CuCo5Ti2 (space group No. 139) | r²SCAN (remark: doubtful: the cell and its end members may not have kept one structure) | enthalpy of mixing ΔH_mix from the Pm-3m end members TiCu3 and TiCo3 -19.55 meV/atom